First-principles data

According to r2SCAN+rVV10, Cs2YbCl4 [I4/mmm] has a K_0 of 22 GPa.